Calculated properties

When Ga3AlPAs3 (space group P3m1) (-1% isotropic strain within the (10-10) plane) is calculated with CHGNet 0.3.0 (machine-learned potential), the energy difference ΔE with respect to the unstrained lattice is 0.833 meV atom⁻¹ and the mean in-plane stress σ_∥ (positive = tensile) is -0.550 GPa.

When WAs (tungsten arsenide) (space group Pnma) (+2% isotropic strain within the (001) plane) is calculated with CHGNet 0.3.0 (machine-learned potential), the energy difference ΔE with respect to the unstrained lattice is 5.066 meV atom⁻¹ and the mean in-plane stress σ_∥ (positive = tensile) is 2.404 GPa.

We ran PBEsol on Ba2BiTaO6 (space group R-3) (+1.2% shear strain between [1-100] and [0001]) and found that its energy difference ΔE with respect to the unstrained lattice is -0.137 meV atom⁻¹ and its σ_shear is 0.189 GPa.

When CsKTi2O12I2 (space group C2) (+0.8% isotropic strain within the (001) plane) is calculated with r2SCAN, the energy difference ΔE with respect to the unstrained lattice is 0.307 meV atom⁻¹ and the mean in-plane stress σ_∥ (positive = tensile) is 0.551 GPa.

When Lu5Se4S (space group I4/mmm) (-2% biaxial strain in the (001) plane) is calculated with PET-MAD-S 1.6 (machine-learned potential), the energy difference ΔE with respect to the unstrained lattice is 13.63 meV atom⁻¹ and the mean in-plane stress σ_∥ (positive = tensile) is -5.303 GPa.

When Po3AsP (space group P2/c) (+2.25% biaxial strain in the (100) plane) is calculated with SCAN+rVV10, the energy difference ΔE with respect to the unstrained lattice is 5.143 meV atom⁻¹ and the mean in-plane stress σ_∥ (positive = tensile) is 1.517 GPa.

We ran PET-OMat-S (machine-learned potential) on La2Ni3ZnSb4 (lanthanum nickel zinc antimonide) (space group P-4m2) (+0.5% uniaxial deformation along [110]) and found that its energy difference ΔE with respect to the unstrained lattice is 0.137 meV atom⁻¹ and its applied uniaxial stress (σ > 0 for tension) is 0.391 GPa.

When trigonal BaSi2 (space group P-3m1) (-3% uniaxial strain along [1-100]) is calculated with CHGNet 0.3.0 (machine-learned potential), the energy difference ΔE with respect to the unstrained lattice is 1.873 meV atom⁻¹ and the applied uniaxial stress (σ > 0 for tension) is -0.878 GPa.

When Mo3PtB4 (molybdenum platinum boride) (space group Pmmm) (+0.5% uniaxial deformation along [100]) is calculated with PET-OMat-S (machine-learned potential), the energy difference ΔE with respect to the unstrained lattice is 0.201 meV atom⁻¹ and the applied uniaxial stress (σ > 0 for tension) is 1.196 GPa.

When intermetallic IrRu5 (space group Cmmm) (-2% isotropic strain within the (001) plane) is calculated with PET-OMAD-S (machine-learned potential), the energy difference ΔE with respect to the unstrained lattice is 22.12 meV atom⁻¹ and the mean in-plane stress σ_∥ (positive = tensile) is -13.60 GPa.

We ran PET-OMat-S (machine-learned potential) on intermetallic Ru6Ag6CuNi3 (space group Fmm2) (+4.5% [001]/[100] shear strain) and found that its energy difference ΔE with respect to the unstrained lattice is 3.800 meV atom⁻¹ and its σ_shear is 1.855 GPa.

When V3Co (space group Pm-3n) (+3% uniaxial strain along [110], other dimensions held) is calculated with MEAM (force field), the energy difference ΔE with respect to the unstrained lattice is 8.978 meV atom⁻¹ and the applied uniaxial stress (σ > 0 for tension) is 7.263 GPa.

When In3Ga3P5As (space group P3m1) (-2% uniaxial deformation along [1-100]) is calculated with PET-MAD-S 1.6 (machine-learned potential), the energy difference ΔE with respect to the unstrained lattice is 2.772 meV atom⁻¹ and the applied uniaxial stress (σ > 0 for tension) is -1.927 GPa.

We ran CHGNet 0.3.0 (machine-learned potential) on Sr3Ca3HfO8 (strontium calcium hafnium oxide) (space group C2/m) (+1% uniaxial deformation along [001]) and found that its energy difference ΔE with respect to the unstrained lattice is 0.514 meV atom⁻¹ and its applied uniaxial stress (σ > 0 for tension) is 1.016 GPa.

We ran PET-OMat-S (machine-learned potential) on copper(II) chromate (space group Cmcm) (+0.8% uniaxial deformation along [100]) and found that its energy difference ΔE with respect to the unstrained lattice is 0.278 meV atom⁻¹ and its applied uniaxial stress (σ > 0 for tension) is 0.932 GPa.

When intermetallic InGa2 (space group I4/mmm) (+2% isotropic strain within the (001) plane) is calculated with r2SCAN (remark: doubtful: the k-mesh, or the interpolation on it, may be too coarse), the energy difference ΔE with respect to the unstrained lattice is 5.137 meV atom⁻¹ and the mean in-plane stress σ_∥ (positive = tensile) is 1.367 GPa.

When intermetallic ZrTaNb (space group P3m1) (-3.6% isotropic strain within the (0001) plane) is calculated with SevenNet-0 (machine-learned potential), the energy difference ΔE with respect to the unstrained lattice is 26.87 meV atom⁻¹ and the mean in-plane stress σ_∥ (positive = tensile) is -7.100 GPa.

We ran SevenNet-l3i5 (machine-learned potential) on intermetallic Co4Pd3Ni3 (space group P3m1) ([11-20] axis strained by +2%, remaining dimensions unchanged) and found that its energy difference ΔE with respect to the unstrained lattice is 4.239 meV atom⁻¹ and its applied uniaxial stress (σ > 0 for tension) is 5.211 GPa.

When TiRuSi (titanium ruthenium silicide) (space group Pnma) (-2% uniaxial deformation along [010]) is calculated with r2SCAN, the energy difference ΔE with respect to the unstrained lattice is 2.633 meV atom⁻¹ and the applied uniaxial stress (σ > 0 for tension) is -2.683 GPa.

We ran r2SCAN on Ga6Al2P5Sb3 (space group R3m) (+0.8% isotropic strain within the (11-20) plane) and found that its energy difference ΔE with respect to the unstrained lattice is 1.320 meV atom⁻¹ and its mean in-plane stress σ_∥ (positive = tensile) is 1.197 GPa.

When C10H10F6IN2P (space group C2/m) (-1.5% isotropic strain within the (100) plane) is calculated with rVV10, the energy difference ΔE with respect to the unstrained lattice is 0.240 meV atom⁻¹ and the mean in-plane stress σ_∥ (positive = tensile) is -0.222 GPa.

When rutile SnO2 (space group P42/mnm) (+1.5% shear strain between [110] and [001]) is calculated with r2SCAN, the energy difference ΔE with respect to the unstrained lattice is 0.842 meV atom⁻¹ and the σ_shear is 1.500 GPa.

We ran PET-MAD-S 1.6 (machine-learned potential) on W4Mo3 (space group I4/mmm) (+2% uniaxial strain along [110]) and found that its energy difference ΔE with respect to the unstrained lattice is 5.249 meV atom⁻¹ and its applied uniaxial stress (σ > 0 for tension) is 5.366 GPa.

When Ba2Zn2GeSn (space group P-6m2) (+1.5% uniaxial deformation along [0001]) is calculated with r2SCAN (remark: doubtful), the energy difference ΔE with respect to the unstrained lattice is 0.849 meV atom⁻¹.

When W5Ge3 (space group I4/mcm) (-3% biaxial strain in the (001) plane) is calculated with MACE-MPA-0 (machine-learned potential), the energy difference ΔE with respect to the unstrained lattice is 48.65 meV atom⁻¹ and the mean in-plane stress σ_∥ (positive = tensile) is -19.02 GPa.

We ran PBEsol on cadmium diarsenide (space group I4_122) (-0.8% isotropic strain within the (100) plane) and found that its energy difference ΔE with respect to the unstrained lattice is 0.543 meV atom⁻¹ and its mean in-plane stress σ_∥ (positive = tensile) is -0.415 GPa.

When barium tetragermanate (space group P321) (+1.6% isotropic strain within the (11-20) plane) is calculated with MACE-MPA-0 (machine-learned potential), the energy difference ΔE with respect to the unstrained lattice is 3.500 meV atom⁻¹ and the mean in-plane stress σ_∥ (positive = tensile) is 2.510 GPa.

We ran r2SCAN on MgZnO2 (magnesium zinc oxide) (space group C2/m) (-1.5% isotropic strain within the (001) plane) and found that its energy difference ΔE with respect to the unstrained lattice is 5.269 meV atom⁻¹ and its mean in-plane stress σ_∥ (positive = tensile) is -5.878 GPa.

We ran r2SCAN+D3(BJ)-ATM on Rb2SiSb2 (space group Ibam) (+0.5% isotropic strain within the (010) plane) and found that its energy difference ΔE with respect to the unstrained lattice is 0.301 meV atom⁻¹ and its mean in-plane stress σ_∥ (positive = tensile) is 0.247 GPa.

When scrutinyite (lead dioxide) (+0.8% uniaxial deformation along [001]) is calculated with optPBE-vdW, the energy difference ΔE with respect to the unstrained lattice is 0.189 meV atom⁻¹ and the applied uniaxial stress (σ > 0 for tension) is 0.844 GPa.

When intermetallic Rh6PdCu (space group C2/m) (+1.5% isotropic strain within the (001) plane) is calculated with PET-OMat-S (machine-learned potential), the energy difference ΔE with respect to the unstrained lattice is 6.777 meV atom⁻¹ and the mean in-plane stress σ_∥ (positive = tensile) is 5.094 GPa.

We ran GFN1-xTB (tight binding) on MoPd7 (space group I4/mmm) (-2.25% biaxial strain in the (100) plane) and found that its energy difference ΔE with respect to the unstrained lattice is 8.221 meV atom⁻¹ and its mean in-plane stress σ_∥ (positive = tensile) is -4.002 GPa.